Simulation summary

crystal & space group & method & adhesion work on the Zn(0001) surface (r2SCAN meta-GGA) [J/m2] \\
\hline
Mn2Fe3Si & P4mm & r2SCAN & 2.37 \\